Calculated properties

According to r2SCAN+rVV10 + harmonic transition-state theory on rescaled r2SCAN geometries and vibrations, P interstitial migration in niobium trialuminide (space group I4/mmm) (direction of maximum diffusivity, lying in (001), in 1 bar PH₃ + 1 bar H₂, extrapolated from the dilute limit ignoring compound formation) (remark: not checked against measurements) has a log10 of the permeability in atoms/(m s) (100 °C) of -39.6, a log10 of the permeability in atoms/(m s) (400 °C) of -11.6 and a log10 of the permeability in atoms/(m s) (800 °C) of 1.6.
At the r2SCAN on HSE06 geometries level, the Hf_Al-Hᵢ associate in theta-alumina (charge -1, spin 1/2, on the Al site with 6 O at a mean 1.93 Å, about Cs symmetry, nucleus: Al with 6 O at 1.86 to 2.06 Å, 3.13 Å from the atom with the most spin, mean of 2 alike) (remark: the isotropic part lacks core polarization) shows an isotropic ²⁷Al hyperfine coupling a of 20.5 MHz and an axial ²⁷Al hyperfine coupling b (A∥ = a + 2b) of 0.98 MHz.
At the r2SCAN level, oxygen diffusion along the CSL heterointerface of Mo(110) and N-terminated TiN(111) (14:13 lattice match, 0.8° rotation, strains of 0.2% and -2.7% in TiN) (remark: this method missed its lab check; an idealized interface) shows a migration barrier of the interstitial O (along [-111]) of 1.88 eV and a migration barrier of the interstitial O (along [1-12]) of 1.88 eV.
At the r2SCAN level, an O atom (bonded to 3 Ga; 3.88 Å from the defect) at an O vacancy holding one H (charge -1; as H on metal; the missing O was bonded to 1 In and 3 Ga; nearest metals Ga at 1.4 Å, Ga at 2.0 Å, Ga at 2.3 Å, In at 3.1 Å and Ga at 3.3 Å) in amorphous In-Ga oxide (In:Ga = 1:2) (remark: such values missed their lab check; a learned potential made the glass; metals trap two of the electrons, and in HSE06 such forms are almost never as stable as charge +1) shows a quadrupole coupling C_Q of ¹⁷O of -3.30 MHz and a field-gradient asymmetry η of 0.64.
According to PBEsol on HSE06 geometries, C on N's site next to S on N's site in wurtzite AlN (space group P63mc) (charge +1, spin 1/2, about Cs symmetry, nucleus: Al with 3 N at 1.87 to 1.89 Å and 1 C at 2.03 Å, 2.03 Å from the atom with the most spin) (remark: the isotropic part lacks core polarization) has an isotropic ²⁷Al hyperfine coupling a of 37.7 MHz and an axial ²⁷Al hyperfine coupling b (A∥ = a + 2b) of 13.5 MHz.
At the r2SCAN+rVV10//rev-vdW-DF2 level, the reaction Ir(C2H4)2(acac)* → Ir(C2H4)(acac)* + C2H4* on Ir(111) precovered with 5.0 C2H5 per nm² (1.61 nm² cell, acac: acetylacetonate) (remark: the same calculation in rev-vdW-DF2 missed its lab check on clean surfaces' barriers; any barrier to entering the layer is left out; DFT didn't follow the whole path) shows an energy of the transition state relative to the gas-phase reactant of 0.89 eV.
At the r2SCAN on r2SCAN+rVV10 geometries level, a surface Hf atom (bonded to 4 O and 2 F, and to O of the adsorbate; 0.9 Å below the adsorbate-free surface's top heavy atom) beside intact adsorbed hexafluoroacetylacetone (enol) on fluorinated monoclinic HfO2(001), with 7.6 bridging F per nm² (coverage 0.95 per nm²) (remark: one of several forms of this termination; the surface is metastable, as it has a lower form; at best metastable, as a reacted form is lower) shows a Bader charge of Hf (ground state) of 2.68 e and a Bader charge of Hf (with the core hole, counting its charge) of 2.84 e.
At the CCSD(T)//ωB97X-D3(BJ) level, the gas-phase dissociative electron attachment e⁻ + BCl2(StBu) → BCl2⁻ + StBu (remark: not checked against measurements) shows a thermochemical threshold energy at 0 K of 2.98 eV.
At the r2SCAN level, Be on Si's site next to interstitial O in 4H-SiC (space group P63mc) (4H polytype, charge -1, Cs symmetry, local vibrational mode: the highest of 4, mainly a stretch of C-O) shows a share of the mode's kinetic energy (on a C 1.36 Å from the defect's O) of 0.58, a share of the mode's kinetic energy (on the defect's O) of 0.40 and an angle of the motion from the c axis (for the defect's O) of 47 degrees.
At the LDA level, Sr-Mo co-doped m-HfO₂ (P21/c), 3.12 cat% Sr and 3.12 cat% Mo (zero stress, one Hf₃₀SrMoO₆₄ special quasirandom structure (SQS)) shows a mean static permittivity (at fixed strain) of 18.5, a lowest principal static permittivity (at fixed strain) of 14.9, a middle principal static permittivity (at fixed strain) of 19.3 and a highest principal static permittivity (at fixed strain) of 21.2.
According to G0W0@ωB97X-D3(BJ)//ωB97X-D3(BJ), gaseous WSCl2 (name: dichlorosulfidotungsten) (remark: not checked against measurements; a ground state's spin is unsure) has a binding energy of occupied level 13 (counted from the highest, with levels of like energy grouped) of 25.1 eV.
According to r2SCAN ΔSCF on r2SCAN+rVV10 geometries, a surface Ta atom (bonded to 5 N, and to S of the adsorbate; 0.6 Å below the adsorbate-free surface's top heavy atom) beside intact adsorbed MeSH on clean cubic TaN(100) in a distorted geometry (areal coverage of 0.65 per square nanometer) (remark: its lab check passed, but had no case like this; the thin slab distorts; the surface is metastable, as it has a lower form; the slab is probably too thin, so it may be 0.4 eV off) has a core-level Ta 4f7/2 binding-energy shift (relative to the substrate's own line) of -0.14 eV, an initial-state part of the Ta 4f7/2 shift (relative to the substrate's own line) of -0.24 eV and a final-state (screening) part of the Ta 4f7/2 shift (relative to the substrate's own line) of 0.10 eV.
At the PBE0-D3(BJ)/SMD//B3LYP-D4 with no outer waters level, the aqueous equilibrium [TaO(OH)4(H2O)]⁻ + C7H6O3 ⇌ [TaO(C7H4O3)(OH)2(H2O)]⁻ + 2 H2O (ligand, in any protonation state: salicylate) (remark: not checked against measurements, and ωB97M-V/SMD's mean absolute error on binding constants is 9.3 log units) shows a log10 of the equilibrium constant at 25 °C of 10.1.
According to r2SCAN, an In atom (bonded to 5 O at 2.07 to 2.51 Å) in a-InZnO (In:Zn = 1:2) (pristine structure from quench run 6) (remark: such values missed their lab check, which had only other elements; a learned potential made the glass) has a quadrupole coupling C_Q of ¹¹⁵In of -146 MHz and a field-gradient asymmetry η of 0.60.
At the ωB97M-V//ωB97X-D3(BJ) level, the gas-phase oxidative addition Rh(EtCp) + SiH2Cl2 → RhH(SiHCl2)(EtCp) (remark: this method missed its lab check on transition metals' reaction enthalpies; a species has a lower, rearranged form; an atom bridges the metal and another atom in the product) shows a reaction enthalpy at 298 K of -211.5 kJ/mol, a Gibbs energy of reaction at 100 °C and 1 bar of -138.2 kJ/mol, a Gibbs energy of reaction at 200 °C and 1 bar of -117.9 kJ/mol, a Gibbs energy of reaction at 300 °C and 1 bar of -97.7 kJ/mol and a Gibbs energy of reaction at 400 °C and 1 bar of -77.6 kJ/mol.
At the r2SCAN+rVV10 level, one O atom interacting with a free-standing 1H-MoS₂ monolayer containing one V_S on its top face (remark: barely checked against measurements) shows a binding energy (at its deepest site, against the free atom, positive if bound) of 7.11 eV, an energy relative to ½ O2 (at its deepest site) of -4.31 eV and an energy relative to an adatom on the pristine sheet (at its deepest site) of -3.73 eV.